When orthorhombic Ca2SiTe4 (space group Cmmm) is calculated with PET-OMat-S (machine-learned potential), the Voigt–Reuss–Hill shear modulus is 15.54 GPa, the Young's modulus (Voigt–Reuss–Hill average) is 39.27 GPa, the Γ-point frequency of the computational cell's topmost phonon branch is 279.6 cm^-1, the νH is 0.264, the speed of sound (longitudinal, polycrystalline) is 3.379 km/s and the S-wave velocity of the polycrystalline material is 1.915 km/s.
When cubic Ca3PCl3 is calculated with r²SCAN, the Voigt–Reuss–Hill shear modulus is 29.94 GPa, the Young's modulus (Voigt–Reuss–Hill average) is 73.17 GPa, the elastic stiffness coefficient c11 is 103.8 GPa, the elastic stiffness coefficient c12 is 13.87 GPa, the elastic stiffness coefficient c44 is 22.68 GPa and the νH is 0.222.
We ran SevenNet-0 (machine-learned potential) on monoclinic Ba4Zn2As2BiSb (space group Pm) and found that its Voigt–Reuss–Hill shear modulus is 11.14 GPa, its Young's modulus (Voigt–Reuss–Hill average) is 29.44 GPa, its Γ-point frequency of the computational cell's topmost phonon branch is 205.4 cm^-1, its alloy formation enthalpy from the P21/m parent compounds Ba2ZnAsSb and Ba2ZnAsBi is 1.149 meV per atom, its νH is 0.321 and its speed of sound (longitudinal, polycrystalline) is 2.846 km/s.
We ran PBEsol on cubic NpO (space group Fm-3m) and found that its Voigt–Reuss–Hill shear modulus is 105.9 GPa, its Young's modulus (Voigt–Reuss–Hill average) is 270.4 GPa, its elastic stiffness coefficient c11 is 468.5 GPa, its elastic stiffness coefficient c12 is 68.23 GPa, its elastic stiffness coefficient c44 is 67.19 GPa and its maximum local spin moment is 2.773 Bohr magnetons.
We ran PET-OMAD-S (machine-learned potential) on tetragonal PtPd4Au4 (space group I4/mmm) and found that its Voigt–Reuss–Hill shear modulus is 44.19 GPa, its Young's modulus (Voigt–Reuss–Hill average) is 123.0 GPa, its elastic stiffness coefficient c11 is 260.6 GPa, its elastic stiffness coefficient c12 is 137.4 GPa, its elastic stiffness coefficient c13 is 171.3 GPa and its elastic stiffness coefficient c33 is 225.4 GPa.
We ran SevenNet-0 (machine-learned potential) on trigonal Rh2Co3Ni (space group P3m1) and found that its Voigt–Reuss–Hill shear modulus is 70.69 GPa, its Young's modulus (Voigt–Reuss–Hill average) is 193.7 GPa, its elastic stiffness coefficient c11 is 381.8 GPa, its elastic stiffness coefficient c12 is 257.3 GPa, its elastic stiffness coefficient c13 is 153.0 GPa and its elastic stiffness coefficient c33 is 366.3 GPa.
When rhombohedral Pb4SnS2Se3 (space group R-3m) is calculated with PBEsol, the Voigt–Reuss–Hill shear modulus is 31.64 GPa, the Young's modulus (Voigt–Reuss–Hill average) is 79.93 GPa, the elastic stiffness coefficient c11 is 96.44 GPa, the elastic stiffness coefficient c12 is 28.59 GPa, the elastic stiffness coefficient c13 is 43.76 GPa and the elastic stiffness coefficient c33 is 81.23 GPa.
We ran PET-MAD-S 1.6 (machine-learned potential) on Pt2SnSb3 (space group Pm) and found that its Voigt–Reuss–Hill shear modulus is 42.72 GPa, its Young's modulus (Voigt–Reuss–Hill average) is 110.9 GPa and its νH is 0.298.
When trigonal Mg4SiGeO8 (space group P3m1) is calculated with rigid-ion Morse (force field), the Voigt–Reuss–Hill shear modulus is 49.31 GPa, the Young's modulus (Voigt–Reuss–Hill average) is 128.6 GPa, the Γ-point frequency of the computational cell's topmost phonon branch is 886.7 cm^-1, the alloy formation enthalpy from the P-3m1 parent compounds Mg2SiO4 and Mg2GeO4 is 1.115 meV per atom, the νH is 0.304 and the speed of sound (longitudinal, polycrystalline) is 7.094 km/s.
We ran MACE-MPA-0 (machine-learned potential) on orthorhombic ScHfTi6 (space group Amm2) and found that its Voigt–Reuss–Hill shear modulus is 40.11 GPa, its Young's modulus (Voigt–Reuss–Hill average) is 107.5 GPa, its Γ-point frequency of the computational cell's topmost phonon branch is 192.3 cm^-1, its νH is 0.339, its speed of sound (longitudinal, polycrystalline) is 5.361 km/s and its S-wave velocity of the polycrystalline material is 2.644 km/s.
When BaSe3 (space group Cmcm) is calculated with PBEsol, the Voigt–Reuss–Hill shear modulus is 8.51 GPa, the Young's modulus (Voigt–Reuss–Hill average) is 22.46 GPa and the νH is 0.320.
When tetragonal ScMn2Ga4 (space group I4/mmm) is calculated with MACE-MPA-0 (machine-learned potential), the Voigt–Reuss–Hill shear modulus is 56.23 GPa, the Young's modulus (Voigt–Reuss–Hill average) is 136.6 GPa, the elastic stiffness coefficient c11 is 162.8 GPa, the elastic stiffness coefficient c12 is 77.14 GPa, the elastic stiffness coefficient c13 is 22.96 GPa and the elastic stiffness coefficient c33 is 155.1 GPa.
We ran PBEsol on tetragonal Ti2FePtSb2 (space group I-42d) and found that its Voigt–Reuss–Hill shear modulus is 65.78 GPa, its Young's modulus (Voigt–Reuss–Hill average) is 173.1 GPa, its elastic stiffness coefficient c11 is 245.4 GPa, its elastic stiffness coefficient c12 is 117.7 GPa and its elastic stiffness coefficient c13 is 108.6 GPa.
When CaMg8Rh4 (space group I4/mmm) is calculated with PET-MAD-S 1.6 (machine-learned potential), the Voigt–Reuss–Hill shear modulus is 35.96 GPa, the Young's modulus (Voigt–Reuss–Hill average) is 92.71 GPa, the elastic stiffness coefficient c11 is 148.6 GPa, the elastic stiffness coefficient c12 is 40.72 GPa, the elastic stiffness coefficient c13 is 27.87 GPa and the elastic stiffness coefficient c33 is 168.8 GPa.
When orthorhombic Ta2Ru (space group Fmmm) is calculated with PBEsol, the Voigt–Reuss–Hill shear modulus is 74.42 GPa, the Young's modulus (Voigt–Reuss–Hill average) is 203.4 GPa, the νH is 0.367, the speed of sound (longitudinal, polycrystalline) is 4.730 km/s, the S-wave velocity of the polycrystalline material is 2.169 km/s and the elastic Debye temperature θD is 287.6 K.
We ran MACE-MPA-0 (machine-learned potential) on tetragonal LaCuCoP2 (space group I-4m2) (remark: doubtful: it relaxed to a cell whose proportions differ from the given one's by over 8%) and found that its Voigt–Reuss–Hill shear modulus is 41.23 GPa, its Young's modulus (Voigt–Reuss–Hill average) is 109.0 GPa, its elastic stiffness coefficient c11 is 212.2 GPa, its elastic stiffness coefficient c12 is 67.45 GPa, its elastic stiffness coefficient c13 is 86.39 GPa and its elastic stiffness coefficient c33 is 93.37 GPa.